Computed values

[DFT-HSE06] orthorhombic Zn₃STe₂ in C222, point defect Te_Zn[0] (next to 2 S and 2 Te), vs. pure elements, 24 atoms/cell: defect formation enthalpy ΔH_f = 2.43 eV
[AM05] Hf9In2Al in P4/mmm, neutral H interstitial, 24-atom cell, from the pure elements (remark: doubtful: it includes the strain energy of another functional's geometry): defect formation enthalpy ΔH_f = -0.70 eV
[SevenNet-l3i5 (machine-learned potential)] orthorhombic Pt₃Au in Pmmm, point defect V_Pt[0] (next to 2 Au and 10 Pt), 32-atom supercell, Pt-rich conditions: defect formation enthalpy ΔH_f = 0.74 eV
[WC] Mg2La3Pt2AuIn in Amm2, neutral La interstitial, 36-atom cell, from the pure elements (remark: doubtful: it includes the strain energy of another functional's geometry): defect formation enthalpy ΔH_f = 2.83 eV
[PET-OMAD-S (machine-learned potential)] trigonal Hf₈C₃N₃S₂ in P-3m1, point defect C_S[0], vs. pure elements, 48 atoms/cell: defect formation enthalpy ΔH_f = 2.31 eV
[DFT-r2SCAN] hexagonal UFe₃B₂ in P6/mmm, point defect V_B[0], vs. pure elements, 36 atoms/cell (remark: doubtful: it includes the strain energy of another functional's geometry): defect formation enthalpy ΔH_f = 2.69 eV
[SCAN+rVV10] InSbSSe₂, point defect V_In[0] in a sheet, vs. pure elements, 35 atoms/cell (remark: doubtful: it includes the strain energy of another functional's geometry): defect formation enthalpy ΔH_f = 3.85 eV